First-principles data

Task: estimate the r2SCAN result for an O atom (bonded to 1 In, 1 Ga and 1 Zn; 3.46 Å from the defect) at an O vacancy holding two H (charge +2; as one H on metal and a hydroxyl; the missing O was bonded to 1 Ga and 2 Zn; nearest metals Ga at 1.8 Å, Zn at 2.5 Å, Zn at 2.8 Å, In at 3.1 Å and Ga at 3.7 Å) in low-density amorphous InGaZnO4 (4.75 g/cm³) (remark: such values missed their lab check; a learned potential made the glass).
Answer: C_Q (e²qQ/h) of ¹⁷O 4.56 MHz and quadrupole asymmetry parameter η 0.57